DFT results

| crystal | method | remark | result |
|---|---|---|---|
| non-crystalline 37Al2O3·63MgO | r2SCAN with HSE06's shift | a learned potential made the glass | calculated Tauc-plot optical bandgap 4.87 eV; n (λ = 633 nm) 1.664 |
| non-crystalline 63.8SnO2·22.7In2O3·13.5ZnO | r2SCAN with HSE06's shift | a learned potential made the glass | n (λ = 633 nm) 2.098 |
| non-crystalline Ge5Te35S60 | r2SCAN+rVV10 | a learned potential made the glass | density 3.763 g/cm³; tensile modulus 14.3 GPa; average number of nearest neighbors per atom 2.19; mean bond distance 2.389 Å; E_form 0.0775 eV atom⁻¹ |
| non-crystalline Si93O7 (2.305 g/cm3) | r2SCAN | a learned potential made the glass | static k value 15.2 |
| non-crystalline In11As28Se61 | r2SCAN+rVV10 | a learned potential made the glass | density 4.765 g/cm³; tensile modulus 18.2 GPa; mean bond distance 2.526 Å; E_form -0.177 eV atom⁻¹ |
| non-crystalline Hf0.91La0.09O1.35N0.403 | r2SCAN | a learned potential made the glass | static k value 24.3 |
| non-crystalline (HfO2)0.9(ZrO2)0.1 | r2SCAN+rVV10 | a learned potential made the glass | density 9.159 g/cm³; tensile modulus 151 GPa; average coordination number of the cations 6.45; mean bond distance 2.112 Å; E_form -3.72 eV atom⁻¹ |
| non-crystalline Ge14Sb6Te68Se12 | r2SCAN+rVV10 | a learned potential made the glass | density 5.377 g/cm³; tensile modulus 17.3 GPa; average number of nearest neighbors per atom 2.44; mean bond distance 2.695 Å; E_form 0.0319 eV atom⁻¹ |
| non-crystalline 54.1In2O3·29.4Al2O3·16.5ZnO | r2SCAN with HSE06's shift | a learned potential made the glass | calculated Tauc-plot optical bandgap 2.57 eV; n (λ = 633 nm) 1.960 |
| non-crystalline 50.4Ta2O5·49.6WO3 | r2SCAN | a learned potential made the glass | static k value 17.3 |
| a-W76Nb24 | r2SCAN | a learned potential made the glass | density 15.84 g/cm³; average number of nearest neighbors per atom 12.9; mean bond distance 2.921 Å; E_form 0.341 eV atom⁻¹ |
| amorphous Ge23As22Ga16Se39 | r2SCAN with HSE06's shift | a learned potential made the glass | n (λ = 1550 nm) 3.261 |
| non-crystalline 59Ta2O5·41Y2O3 | r2SCAN | a learned potential made the glass | static k value 19.7 |
| non-crystalline 51.9SiO2·21.5Al2O3·21.5SrO·5.1Y2O3 | HSE06 | a learned potential made the glass | calculated electronic band gap taking tail states into account 5.49 eV |
| non-crystalline P11Se89 | r2SCAN with HSE06's shift | a learned potential made the glass | n (λ = 1550 nm) 2.643 |
| non-crystalline 71HfO2·19.7MgO·9.3Al2O3 | r2SCAN | a learned potential made the glass | static k value 16.8 |
| amorphous La59Si36Al5 oxynitride with 21% N | r2SCAN | a learned potential made the glass | static k value 18.5 |
| non-crystalline 95.8SiO2·4.2Al2O3 | r2SCAN+rVV10 | a learned potential made the glass | density 2.214 g/cm³; tensile modulus 72.2 GPa; average coordination number of the cations 4.00; mean bond distance 1.629 Å; E_form -2.98 eV atom⁻¹ |
| non-crystalline Hf0.55Al0.25Si0.2O1.184N0.461 | r2SCAN with HSE06's shift | a learned potential made the glass | calculated Tauc-plot optical bandgap 3.90 eV; n (λ = 633 nm) 2.074 |
| non-crystalline 78ZrO2·22La2O3 | r2SCAN with HSE06's shift | a learned potential made the glass | calculated Tauc-plot optical bandgap 5.17 eV; n (λ = 633 nm) 2.117 |
| non-crystalline 92Nb2O5·8Al2O3 | r2SCAN with HSE06's shift | a learned potential made the glass | calculated Tauc-plot optical bandgap 4.24 eV |
| non-crystalline 31.6In2O3·39.5SiO2·28.9SnO2 | r2SCAN with HSE06's shift | a learned potential made the glass | calculated Tauc-plot optical bandgap 3.01 eV; n (λ = 633 nm) 1.896 |
| non-crystalline As19Te48.6Se32.4 | a learned potential | - | density 5.066 g/cm³; number density of atoms 29.96 atoms/nm³; average number of nearest neighbors per atom 2.304 |
| non-crystalline 75.2In2O3·15.2Ga2O3·9.5SiO2 | r2SCAN | a learned potential made the glass | static k value 15.2 |